Calculated properties

Compound; Symmetry; Theory; Remark; Result
Ho5In3; Cmmm; DFT (PBEsol); 4f moments left out; total magnetic moment per atom 0.0 μ_B/atom
Sc2NiPtP2; Pmc2_1; r2SCAN meta-GGA; -; total magnetic moment per atom 0.0 μ_B/atom
Fe2OSe; P4/mmm; r2SCAN+rVV10; -; average volume per atom 14 Å³ per atom
LiCuAl2Se4; Pc; HSE06 hybrid DFT; -; calculated bandgap energy 3.1 eV
KCoO2; I-42d; a study of an altermagnet's splitting in HSE06 (with r2SCAN+U's k-mesh correction); from a coarse k-mesh; average altermagnetic spin splitting (HSE06) 0.014 eV
ReP2O7; R-3; a test of r2SCAN's magnetic order (no splitting calculated); -; average altermagnetic spin splitting (HSE06) 0.000 eV
α-BiB3O6; -; r2SCAN+D4; -; total magnetic moment per atom 0.0 μ_B/atom
Li3NiOF3; P4/mmm; HSE06 hybrid DFT; -; average volume per atom 8 Å³ per atom
HgFe2Se4; Pc; r2SCAN+rVV10; -; total magnetic moment per atom 0.0 μ_B/atom
LiMn2F6; C2/c; DFT (PBE); -; "calculated density 3.62 g/cm3; E_coh per atom 4.34 eV/atom"
BaInGaH2; P3m1; r2SCAN meta-GGA; -; "calculated density 5.53 g/cm3; formation energy with respect to competing phases 3 meV atom⁻¹; density of states at the Fermi level 0.04 per eV per atom"
Sr2HfGeO6; P4/mbm; r2SCAN+rVV10; -; E_f -3.1 eV/atom